Computed values

r²SCAN gives Cu1 Ir2 Sc4 (space group R-3m) an unscreened plasma energy of the conduction electrons of 4.11 eV, a lowest principal unscreened plasma frequency of 3.92 eV, an energy of the lowest-lying plasmon of 12.44 eV, a solar absorptivity of the opaque material of 49 %, a VLT (10 nm film) of 31 % and a hyperbolic window width of 0.00 eV.

r²SCAN predicts that NiAl5 (space group P4/mmm) has an unscreened plasma energy of the conduction electrons of 7.50 eV, a lowest principal unscreened plasma frequency of 5.85 eV, an energy of the lowest-lying plasmon of 16.88 eV, a plasmonic FOM (−Re ε/Im ε) at 633 nm of 0.81, a solar absorptivity of the opaque material of 18 % and a VLT (10 nm film) of 8 %.